Computed values

Formula, Symmetry, Theory, E_f [eV per atom]
Nb2Mo4IrPt, No. 6, DFT (LDA), -0.23
Hg5Zn3S4Se4, No. 8, DFT-r2SCAN, -0.43